fluorinated wurtzite ZnO(0001), with 5.6 bridging F per nm², recoil ejection of F from the surface, T = 0 K, cell area A = 1.08 nm², outward recoil ⊥ surface, F bound to 3 substrate Zn atoms, height −0.01 Å relative to the topmost atom
functional: r²SCAN molecular dynamics
remark: not checked against measurements; the fragment may still share charge with the slab where its flight was stopped
estimated outward kinetic energy E_k retained by the fluorine atom after ejection by a recoil of 5.553 eV: 0.16 eV

initially bare Al(110), then modified (added F: 1.1 per nm²), recoil ejection of F from the surface, kick along the outward normal to the F atom, which has 1 F-Al bond to the surface and is outermost, 0.90 nm² cell at 0 K
functional: r²SCAN molecular dynamics
remark: not checked against measurements; the fragment may still share charge with the slab where its flight was stopped
estimated outward kinetic energy E_k retained by the fluorine atom after ejection by a recoil of 6.581 eV: 0.03 eV